Computed values

| Compound | System | Theory | Remark | Distance from N to its nearest bonded Si neighbour [Å] | Longest N–Si bond [Å] |
|---|---|---|---|---|---|
| bare β-Si3N4(10-10) | surface N atom (bonded to 3 Si; 2.0 Å below the adsorbate-free surface's top heavy atom) beside reacted aniline (split into C6H6N (on Si) and H (on N)), coverage 0.76 per nm² | r²SCAN+rVV10 | other products may be lower | 1.73 | 1.76 |